Calculations on CdCuBi4S8 (space group C2/m) with DFT-PBEsol (remark: doubtful: the cell and its end members may not have kept one structure) yield an enthalpy of mixing ΔH_mix from the C2/m end members CuBi2S4 and CdBi2S4 of 16.38 meV atom⁻¹.